Simulation summary

SCAN gives cubic LaPt$_{4}$Ag (F$\bar{4}$3m, cubic) a density of states within about 0.2 eV of the Fermi level of 0.727 states/eV per atom.

MACE-MPA-0 (machine-learned potential) predicts that trigonal TaTiSiC$_{3}$ (P3m1, trigonal) has an elastic constant C44 of 44.52 GPa, a Poisson's ratio (Hill average) of 0.327, a longitudinal speed of sound in a polycrystal of 6.071 km/s, a transverse speed of sound in a polycrystal of 3.079 km/s and an elastic Debye temperature of 442.3 K.

r2SCAN meta-GGA gives CsRbGeBr4 (I4mm) (+2% biaxial strain in the (110) plane) a lattice constant a of 5.500 Å, a lattice constant c of 18.03 Å, a density of 3.722 g/cm³, a mean distance to the nearest neighbour of 3.024 Å, a shortest distance from Br to its first shell of neighbours of 2.722 Å and a longest distance from Br to its first shell of neighbours of 2.987 Å.

r2SCAN meta-GGA predicts that Ru2Pd4NiPtGe4 (I-42m) has an energy of formation of -0.3 eV/atom.

rev-vdW-DF2 gives rhombohedral ordered In$_{0.5}$Al$_{0.5}$P$_{0.75}$As$_{0.25}$ (R3m, rhombohedral) a theoretical band gap of 0.9 eV.

PET-MAD-S 1.6 (machine-learned potential) gives monoclinic Na$_{4}$GaICl$_{4}$ (C2/m, monoclinic) a volume of 25 Å³/atom.

WC gives CsMg4Sb3 (P4/mmm) (at 2 GPa) a theoretical band gap of 0.8 eV.

r2SCAN+SOC gives orthorhombic ordered Ba$_{0.75}$Sr$_{0.25}$ (Cmmm, orthorhombic) a volume of 63 Å³/atom.